Computed values

| Formula | Symmetry | System | Theory | Remark | Defect formation energy [eV] |
|---|---|---|---|---|---|
| orthorhombic YInSc4N6 | Cmmm | neutral nitrogen vacancy defect (Vac(N)) (site 2 of 4), 24-atom host supercell, chemical potentials taken from the elemental phases | SevenNet-l3i5 (machine-learned potential) | - | 1.84 |
| monoclinic CdHg2Zn2Te5 | Cm | neutral mercury-on-zinc antisite (Hg(Zn)) (site 2 of 2), 30-atom host supercell, chemical potentials taken from the elemental phases | PBE+D4 | doubtful: it includes the strain energy of another functional's geometry | 0.94 |
| WS2 | - | neutral sulfur vacancy defect (Vac(S)) in a sheet, biaxially strained in plane by +1.2%, supercell of 36 atoms, tungsten-rich | DFT-r2SCAN | doubtful: it includes the strain energy of another functional's geometry | 1.80 |
| trigonal In5AlN6 | P3m1 | neutral indium vacancy defect (Vac(In)) (site 2 of 5), 36-atom host supercell, chemical potentials taken from the elemental phases | DFT-PBE | - | 6.01 |
| B2 AuMg | - | neutral nitrogen interstitial (N(i)), Au-rich environment, 32 atoms per supercell | MACE-MPA-0 (machine-learned potential) | - | 1.15 |
| monoclinic ordered Ge0.125Si0.875 | Pm | neutral germanium vacancy defect (Vac(Ge)), Ge-rich environment, 32 atoms per supercell | DFT-r2SCAN | - | 3.84 |
| orthorhombic Sn2GeSiO8 | Cmmm | neutral oxygen vacancy defect (Vac(O)) (next to 1 Si), 24-atom host supercell, chemical potentials taken from the elemental phases | WC | doubtful: it includes the strain energy of another functional's geometry | 3.31 |
| In2AlNP2 | P3m1 | neutral N-on-P antisite (next to 1 Al and 3 In), 24-atom cell, from the pure elements | DFT-PBE | doubtful: it includes the strain energy of another functional's geometry | -0.19 |
| tetragonal HfZrSi2O8 | I-4m2 | neutral hafnium-on-silicon antisite (Hf(Si)) (site 2 of 2), 36-atom host supercell, chemical potentials taken from the elemental phases | DFT-PBE | doubtful | 1.16 |
| YAl2Ge2 | P-3m1 | neutral Y vacancy, 30-atom cell, from the pure elements | DFT (LDA) | doubtful: it includes the strain energy of another functional's geometry | 2.92 |
| TiRhCoAl | P4mm | neutral Al vacancy, 32-atom cell, from the pure elements | DFT-PBEsol | - | 2.37 |
| rhombohedral ScAl2InO6 | R3 | neutral aluminum vacancy defect (Vac(Al)) (site 2 of 2), 40-atom host supercell, chemical potentials taken from the elemental phases | RPBE | doubtful: it includes the strain energy of another functional's geometry | 11.73 |